| crystal | symmetry | functional | remark | top optical phonon [cm⁻¹] |
|---|---|---|---|---|
| CdMg4Se4Te | Imm2 | PET-OMat-S (machine-learned potential) | without LO-TO splitting | 307 |